Calculated properties

According to BEEF-vdW, monoclinic In5GaP4Sb2 [Pm, monoclinic] has a formation energy of -0.16 eV/atom.
At the SCAN+rVV10 level, trigonal Sn3S4Te2 [P3m1, trigonal] (with the lattice vectors of Mo3S4Te2) shows a density of states within about 0.2 eV of the Fermi level of 0.269 states/eV per atom.
According to DFT-PBEsol, tetragonal CrPt6Bi [P4/mmm, tetragonal] has a volume of 15.9 Å³/atom.
At the DFT-PBEsol level, Mn2CoPt2Ni3 [Amm2] shows a magnetic moment of 1.19 μB/atom.
At the DFT-r2SCAN level, tetragonal Lu3Ru2Pt [P4/mmm, tetragonal] shows a formation energy of -0.81 eV/atom.
At the PET-OMAD-S (machine-learned potential) level, RbMgCuTe2 [I-4m2] (+1% uniaxial strain along [110]) shows an energy relative to the unstrained cell of 0.263 meV/atom and a uniaxial stress, positive in tension of 0.300 GPa.
At the HSE06+D3(BJ) level, In2Te3 [P3m1] shows a density of states within about 0.2 eV of the Fermi level of 0.224 states/eV per atom.
According to DFT-HSE06, hexagonal TaAg3 [P-6m2, hexagonal] has a calculated band gap of 0.00 eV.
According to DFT-r2SCAN, rhombohedral In3Al2As2Sb3 [R3m, rhombohedral] (-1% (0001) biaxial strain) has a strain normal to the (0001) plane of 0.559 %.
According to DFT-PBEsol, rhombohedral Ba4Se3 [R-3m, rhombohedral] has a density of states within about 0.2 eV of the Fermi level of 0.524 states/eV per atom, a shear modulus (Hill average) of 10.50 GPa, a Young's modulus (Hill average) of 27.84 GPa, an elastic constant C11 of 44.90 GPa, an elastic constant C12 of 18.02 GPa and an elastic constant C13 of 17.55 GPa.
According to DFT-r2SCAN, rhombohedral TiV3C3 [R3m, rhombohedral] (-3% (0001) biaxial strain) has a density of states within about 0.2 eV of the Fermi level of 0.599 states/eV per atom, an energy relative to the unstrained cell of 26.26 meV/atom and a mean in-plane stress, positive in tension of -14.30 GPa.
According to SevenNet-l3i5 (machine-learned potential), orthorhombic TaCoNi2 [Pmmn, orthorhombic] has an elastic Debye temperature of 318.3 K.
At the DFT-r2SCAN level, WMo2Ni [P4/mmm] shows a calculated band gap of 0.00 eV.
According to DFT-r2SCAN, tetragonal MnRh2Al [P4/mmm, tetragonal] has a magnetic moment of 1.08 μB/atom.
According to MGGAC, hexagonal PrNi5 [P6/mmm, hexagonal] (+1.6% (0001) biaxial strain) (remark: doubtful) has a spin polarisation near the Fermi level of -45.71 % and a largest spin moment on one atom of 1.847 μB.
At the rev-vdW-DF2 level, trigonal HfSnSe4 [P-3m1, trigonal] (+1% (0001) biaxial strain) shows a calculated smallest direct gap of 0.940 eV.